Calculated properties

clean Pt(111), one impact of a neutral 6.8 eV Xe atom, target at 0 K, bombarded at 30° to the normal, line of incidence 0.83 and 1.94 Å from two Pt atoms in the top surface plane by r²SCAN molecular dynamics (remark: not checked against measurements; one trajectory, not a mean) -> reflected Xe kinetic energy 2.26 eV, kinetic energy of reflected xenon normalised to its impact energy (E/E0) 33.3 %, θf (scattered Xe, from normal) 41 °, scattering angle of reflected Xe relative to the incident direction 114 °